Simulation summary

With r2SCAN+rVV10 with HSE06 band edges, we obtain for Zn vacancy in ZnIn2Se2S2 in P1 (in the growth that favours it most) (remark: further charges may be stable) an energy of formation for net charge -2 with the electron chemical potential at the VBM of 3.86 eV.
With r2SCAN+rVV10, we obtain for a self-trapped electron in Ca3AsCl3 in Pm-3m (remark: no self-trapped carrier was found) an E_trap of 0.00 eV.
With r2SCAN with HSE06 band edges, we obtain for a Mo_Bi center in Cs5BiMo4O16 in C2/c (under the most favorable growth conditions for the defect) a defect formation energy with EF halfway between the VBM and CBM of 0.55 eV.
With HSE06, we obtain for the (131) facet of BaSr5O6 in C2/m (top layer BaSr5O6, then BaSr5O6, from the bulk band edges) an ionization potential (IP) of 4.42 eV.
Calculations on a N_Se center in InSbSe in Pm (1a position with (x, y, z) = (0.6, 0, 0.86)) with HSE06 yield a (0/-) level relative to the valence band maximum of 0.27 eV and a (0/-) level's depth below the conduction band minimum of 1.09 eV.
With r²SCAN, we obtain for a self-trapped electron polaron in BaBi2B4O10 in P21/c an E_trap of 0.56 eV, an energy level below the conduction band minimum of 1.79 eV, a lattice deformation energy of 1.23 eV and a hopping activation energy Ea of 0.41 eV.
With r²SCAN, we obtain for Be migration by the interstitial mechanism in CdTe (zinc-blende, charge +2) (remark: this method missed its lab check) a ΔEm for three-dimensional migration of 0.75 eV.
With HSE06, we obtain for the (0001) facet of P2TeS6 in R3 (top layer 3 S, then P, from the bulk band edges) an ionization potential (IP) of 6.43 eV.
Calculations on the (001) facet of Ti4Ta2C5 in C2/m (top layer a half-occupied layer of C, then Ti2Ta) with r²SCAN yield a scalar surface stress ½ Tr f (positive if tensile) of 1.1 N/m.
Calculations on the (001) facet of Fe5Al2Si in I4/mmm (top layer 2 Fe, then FeSi) with r²SCAN yield an electron work function of 3.94 eV.
Calculations on an In_Ge center in In2Ge2O7 in Fd-3m with r2SCAN with HSE06 band edges (remark: further charges may be stable) yield a no-phonon line energy for electron trapping by the defect in charge state 0 of 1.93 eV, a reorganisation energy λ for electron capture by a centre of charge 0 of 0.98 eV, an average vibrational quantum for electron capture by a centre of charge 0 of 62 meV, a Huang–Rhys factor (lower bound) for electron capture in the 0 charge state of 15.7, a classical barrier for nonradiative electron capture in the 0 charge state of 0.23 eV and a peak emission energy Eem for electron capture at charge 0 (if radiative) of 0.95 eV.
Calculations on a randomly mixed alloy of (Ga0.875Sb0.125)2O3 in C2/m with r²SCAN (remark: The cell didn't keep the structure that is given, since its atoms moved up to 1.1 Å from their sites, so its values are those of a distorted form) yield an alloy mixing energy E_mix of 65.7 meV/atom, a regular-solution interaction parameter of 1.501 eV per shared site, a ρ of 5.98 g cm⁻³ and an excess volume over the linear Vegard interpolation between end members of 0.1 %.
Calculations on the (101) facet of TiIrPtAl in I-4m2 (top layer Ti, then Ir) with r²SCAN yield an electron work function of 3.00 eV.
Calculations on the (100) surface of Y2SiO4(CO3) in P-1 (ending in O over 2 O, from the bulk band edges) with HSE06 yield an electron affinity χ of 1.58 eV.
Calculations on Zn migration by the interstitial mechanism in ZrO2 in P42/nmc (tetragonal, charge +2) with r²SCAN (remark: r2SCAN's barrier changed by +0.35 eV from the smaller supercell to the larger, so it may not be converged in the cell's size; With this defect the whole of the smaller supercell can distort from the tetragonal structure, and fall in r2SCAN by 0.3 eV; The lowest form's or the saddle's largest moves, in the smaller cell and then in HSE06, add up to over 0.8 Å, so HSE06's value is less sure) yield a ΔEm for 3D migration of 2.56 eV.
Calculations on a Se_Te center in kawazulite (Bi2Te2Se) (under the most favorable growth conditions for the defect) with r2SCAN+rVV10 with HSE06 band edges yield an energy of formation for net charge 0 with the electron chemical potential at the VBM of 0.01 eV.
Calculations on the (331) facet of Rb2SiF6 in Fm-3m (top layer 2 F, then Rb, from the bulk band edges) with r²SCAN yield an electron affinity χ of 0.42 eV.
With PBE0, we obtain for Ti on Hf's site next to interstitial Li in monoclinic HfO2 in P21/c a pairing energy for (Ti_Hf-Li_i)^{2+} formed from Ti_Hf^{+} + Li_i^{+} (positive if bound) of 0.33 eV, a pairing energy for (Ti_Hf-Li_i)^{+} formed from Ti_Hf^{0} + Li_i^{+} (positive if bound) of 0.40 eV, a pairing energy for (Ti_Hf-Li_i)^{0} formed from Ti_Hf^{-} + Li_i^{+} (positive if bound) of 0.78 eV and a pairing energy for (Ti_Hf-Li_i)^{-} formed from Ti_Hf^{2-} + Li_i^{+} (positive if bound) of 1.20 eV.
Calculations on Al_Si–N_O in HfSiO4 in I41/amd with PBE0 (remark: Al_Si–N_O(+4) has rearranged away from the named sites; N_O(+5) may not be converged; the host may rearrange around N_O(+5)) yield a pairing energy for (Al_Si-N_O)^{4+} formed from Al_Si^{-} + N_O^{5+} (positive if bound) of 4.43 eV.
With HSE06, we obtain for the (21-32) facet of Ca2MgO3 in P-3m1 (top layer Ca2MgO3, then Ca2MgO3, from the bulk band edges) an electron affinity χ of -0.57 eV.
With r²SCAN, we obtain for the (10-10) facet of CePdAs in P63/mmc (top layer a half-occupied layer of Ce, then PdAs) a Ce surface-atom displacement along the outward normal, referenced to the slab center of -0.38 Å.
Calculations on the (0001) facet of HfS2 in R-3m (top layer S, then Hf, S and S) with r2SCAN+rVV10 yield a S surface-atom displacement along the outward normal, referenced to the slab center of 0.00 Å.
With HSE06, we obtain for a vanadium atom occupying a magnesium lattice site in AgMgGaSe3 in Cm a (+/0) level relative to the valence band maximum of 0.52 eV and a (+/0) level's depth below the conduction band minimum of 0.78 eV.
With r2SCAN+rVV10, we obtain for ordered Sn0.5Ge0.5S in Pmc21 an exfoliation energy of 32.6 meV/Å^2, an E_exf per atom of 137 meV/atom and a vacuum level shift ΔE_vac across the layer of 0.44 eV.